Computed values

formula	system	functional	remark	E_seg relative to a substitutional site in bulk TiSi2 (negative if bound) [eV]
W substituting for Si at the (113) twin boundary in C54 TiSi2	substituting for Si 0.5 Å from the boundary plane, one solute atom per 0.72 nm², with a the shortest axis and c the longest	DFT (r2SCAN)	not checked against measurements	-1.24